Computed values

Calculations on Pb3ZnTaP4 (space group P-43m) (at 8 GPa) with PBE yield an average volume per atom of 25.0 Å³ per atom.